| Compound | Symmetry | Theory | Volume per atom [Å3/atom] |
|---|---|---|---|
| tetragonal ordered Zn$_{0.5}$Cd$_{0.5}$O | P4/mmm | MACE-MPA-0 (machine-learned potential) | 12.1 |
| rhombohedral ordered Cd$_{0.5}$Zn$_{0.5}$Te | R3m | DFT-LDA | 30.7 |
| Ta4As3P | C2 | PET-MAD-S 1.6 (machine-learned potential) | 16.9 |
| orthorhombic WMoS$_{3}$O | Amm2 | DFT (PBEsol) | 15.9 |
| monoclinic intermetallic NiAl$_{3}$ | C2/m | DFT (PBE) | 14.6 |
| Sn3GeHfSiN8 | Pm | DFT (PBEsol) | 15.1 |
| orthorhombic ordered In$_{0.125}$Ga$_{0.125}$Al$_{0.75}$As | Imm2 | DFT (PBEsol) | 23.5 |
| rhombohedral ordered In$_{0.5}$Ga$_{0.5}$Sb$_{0.5}$As$_{0.5}$ | R3m | DFT (r2SCAN) | 28.9 |